Simulation summary

| crystal | space group | case | functional | remark | result | measured |
|---|---|---|---|---|---|---|
| Ga$_{2}$NP | P3m1, trigonal | - | r²SCAN | - | average volume per atom 15.6 Å3/atom | - |
| Cd2SO | P4/mmm | +1% biaxial strain in the (110) plane, other dimensions held | r²SCAN | - | elastic strain energy 2.395 meV/atom; average in-plane normal stress (+ tensile, − compressive) 2.226 GPa | - |
| TaReS$_{2}$Se$_{2}$ | R3m, rhombohedral | - | optB88-vdW | - | enthalpy of formation -0.70 eV/atom | - |
| ordered GaAs$_{0.75}$Sb$_{0.25}$ | R3m, rhombohedral | under biaxial strain of -2.4% in the (0001) plane | r²SCAN | - | elastic strain energy 14.49 meV/atom; average in-plane normal stress (+ tensile, − compressive) -4.059 GPa | - |
| Fe2CoPd | P4/mmm | -1.2% uniaxial strain along [001] | GGA-PBEsol | - | net magnetic moment μ 1.90 μB/atom | - |
| ordered InP$_{0.5}$As$_{0.5}$ | P$\bar{4}$m2, tetragonal | under biaxial strain of -1.5% in the (001) plane | GGA-PBE | - | strain perpendicular to the (001) plane 1.580 % | - |
| KLaZr2O6 | Pmma | - | TPSS | doubtful | reciprocal of the direction-averaged inverse hole effective mass 2.418 m_e | - |
| cubic SrTiO3 | Pm-3m | -2% biaxial strain in the (001) plane | LDA | - | softest optical mode frequency at q = 0 (negative if unstable) -133.8 cm⁻¹; mean clamped-ion dielectric constant 6.324 | unstrained SrTiO3 (perovskite, Pm-3m): electronic permittivity = 5.2 |
| Al$_{2}$GeSiO$_{7}$ | Cm, monoclinic | - | HSE06@PBE | - | theoretical energy gap 5.59 eV | - |
| pyrochlore La$_{2}$Ti$_{2}$O$_{7}$ | - | - | HSE06 | - | theoretical direct band gap 4.462 eV | La2Ti2O7 (monoclinic perovskite, P21): band gap = 3.8 eV |
| ordered PbS$_{0.75}$Se$_{0.25}$ | R$\bar{3}$m, rhombohedral | external pressure of 1.5 GPa | GGA-PBE | - | unit-cell edge length a 4.245 angstrom; lattice constant c 41.60 angstrom; mass per unit volume 7.703 g/cm3; average distance from each atom to its closest neighbor 2.992 angstrom; shortest S nearest-neighbour distance 2.981 angstrom; longest S bond length in the first coordination shell 2.984 angstrom | - |
| In$_{2}$Al$_{2}$N$_{3}$P | Pmm2, orthorhombic | under biaxial strain of +2.25% in the (001) plane | LDA | - | electronic density of states near the Fermi level (within about 0.2 eV) 0.065 states/eV per atom | - |